Simulation summary

| Compound | Space group | Case | Functional | Remark | Result |
|---|---|---|---|---|---|
| MgY3N | Pm-3m | under biaxial strain of +3% in the (001) plane | SCAN | - | atomic volume 23.9 Å³/atom |
| CdZn2S2Se | C222 | +1.5% biaxial strain in the (001) plane | Stillinger-Weber (force field) | doubtful: it relaxed to a cell whose proportions differ from the given one's by over 8%; without LO-TO splitting | highest optical phonon frequency at Γ 384 cm^-1 |
| Na2TlInBr4 | P2/m | - | HSE06 | - | computed lowest direct bandgap 3.445 eV |
| NH4At | Imm2 | under biaxial strain of +2% in the (001) plane | PBEsol | - | lowest Γ-point phonon frequency excluding acoustic modes (imaginary reported as negative) -109.6 cm^-1; mean clamped-ion dielectric constant 3.261; polarization-averaged long-wavelength refractive index 1.806 |
| ScIrCoAl | F-43m | - | PBEsol | - | density of electronic states g(E) within roughly 0.2 eV on either side of the Fermi level 0.180 states/eV per atom; Fermi velocity averaged over the Fermi surface 3.399 10⁵ m/s; polycrystalline shear modulus in the Voigt-Reuss-Hill approximation 100.8 GPa; Young's modulus (Voigt–Reuss–Hill average) 255.8 GPa; c11 310.7 GPa; c12 121.9 GPa |
| Mg2Cd3S5 | R3m | -0.75% biaxial strain in the (0001) plane | r2SCAN | - | lattice strain Δd/d0 of the (0001) planes 0.639 % |
| Heusler TiCo2Al | Fm-3m | +2% [110] uniaxial strain, lateral dimensions fixed | SevenNet-l3i5 (machine-learned potential) | without LO-TO splitting | highest optical phonon frequency at Γ 257 cm^-1 |
| La2YO3 | P-3m1 | under biaxial strain of -2.4% in the (0001) plane | MACE-MPA-0 (machine-learned potential) | - | E_strained − E_unstrained 13.22 meV per atom; mean in-plane normal stress in the tension-positive convention -5.634 GPa |
| Ca2MgS3 | P-3m1 | - | r2SCAN | - | a-axis lattice constant 3.914 Å; c 9.595 Å; crystal density 2.618 g/cm3; avg. NN distance rNN 2.744 Å |
| B4PNSb2 | R3m | - | r2SCAN | - | atomic volume 13.6 Å³/atom |
| Hf3TiC2Ge2 | P3m1 | - | PBEsol+DMFT | doubtful: differences from other cells or methods may come from unequal k-meshes, smearings or other settings | mass enhancement factor 1.034 |
| LiSbTe2 | R-3m | - | PET-OMat-S (machine-learned potential) | - | polycrystalline shear modulus in the Voigt-Reuss-Hill approximation 17.91 GPa; Young's modulus (Voigt–Reuss–Hill average) 45.56 GPa; c11 65.12 GPa; c12 21.87 GPa; c13 20.94 GPa; c33 46.09 GPa |
| AgBiOTe | P4/nmm | +2.25% shear strain between [001] and [110] | PBEsol | - | lowest Γ-point phonon frequency excluding acoustic modes (imaginary reported as negative) 41.39 cm^-1 |
| CuPt-ordered GaP0.5As0.5 | - | under biaxial strain of +0.5% in the (0001) plane | r2SCAN | - | E_strained − E_unstrained 0.536 meV per atom; mean in-plane normal stress in the tension-positive convention 0.926 GPa |
| ScNbMoGa | P4mm | +0.5% biaxial strain in the (110) plane | HISS | - | atomic volume 17.6 Å³/atom |
| CsVP2 | Fd-3m | - | PET-OMAD-S (machine-learned potential) | - | lowest Γ-point phonon frequency excluding acoustic modes (imaginary reported as negative) 22.45 cm^-1 |
| Rb6OTe2 | Fm-3m | - | r²SCAN+D3(BJ)-ATM | - | atomic volume 36.8 Å³/atom |
| LaPbO2Cl | P2_1/m | - | r2SCAN | - | atomic volume 22.7 Å³/atom |
| ordered Ti0.5Hf0.5Ga3 | P4/mmm | constrained to the ScHfGa6 lattice | r2SCAN | - | phonon-limited basal-plane resistivity at 300 K 24.10 μΩ cm; c-axis ρe-ph at 300 K 23.48 μΩ cm; λep 0.957; average distance an electron travels between collisions at 300 K 4.162 nm |
| YZnAsS | R-3m | - | HSE06+D3(BJ) | - | computed energy band gap 0.99 eV |
| BaMgAlSn2 | I-4m2 | - | LDA | - | lowest Γ-point phonon frequency excluding acoustic modes (imaginary reported as negative) 46.10 cm^-1 |
| EuScZn4 | Pmmm | - | PET-OMat-S (machine-learned potential) | - | lowest Γ-point phonon frequency excluding acoustic modes (imaginary reported as negative) 82.98 cm^-1 |
| ordered Mg0.5Cd0.5S0.25Te0.75 | Cm | P = 0.5 GPa | r2SCAN | without LO-TO splitting | highest optical phonon frequency at Γ 290 cm^-1 |
| BAl4As4Sb | I-4m2 | strained +1.5% in shear between [100] and [001] | HSE06 | - | lowest Γ-point phonon frequency excluding acoustic modes (imaginary reported as negative) 60.80 cm^-1 |
| ThOHI | R-3m | - | SevenNet-0+D3(BJ) (machine-learned potential) | - | polycrystalline shear modulus in the Voigt-Reuss-Hill approximation 19.92 GPa; Young's modulus (Voigt–Reuss–Hill average) 52.63 GPa; c11 132.9 GPa; c12 43.82 GPa; c13 18.71 GPa; c33 58.65 GPa |
| ordered Mg0.2Cd0.2Zn0.6S | R3m | -2% axial strain in the [1-100] direction | PBEsol | - | c 48.23 Å; crystal density 3.945 g/cm3; avg. NN distance rNN 2.344 Å; minimum first-shell distance around S 2.306 Å; maximum distance from S to its first-shell neighbors 2.505 Å; mean transverse strain ε_trans 0.640 % |
| Ti6PtTe2 | P-62m | - | PET-OMat-S (machine-learned potential) | - | lowest Γ-point phonon frequency excluding acoustic modes (imaginary reported as negative) 75.62 cm^-1 |
| Sc2CuAgSn2S6 | Cm | - | r²SCAN+rVV10 | - | electron effective mass 0.45 mₑ |
| Hf3MoGa2 | P2/m | - | r2SCAN | - | a-axis lattice constant 4.504 Å; cell length b 3.551 Å; c 7.152 Å; crystal density 11.79 g/cm3; avg. NN distance rNN 2.822 Å; mean interatomic distance between hafnium and its 14 nearest neighbouring atoms 3.062 Å |
| NiAs-type PtSn | - | - | WC | without LO-TO splitting | highest optical phonon frequency at Γ 184 cm^-1 |
| Ca3MgN | Pm-3m | constrained to the Sr3MgN lattice | HSE06 | - | computed energy band gap 0.00 eV |
| Ca2Au3Si | R-3m | - | MACE-MPA-0 (machine-learned potential) | - | lowest Γ-point phonon frequency excluding acoustic modes (imaginary reported as negative) 25.74 cm^-1 |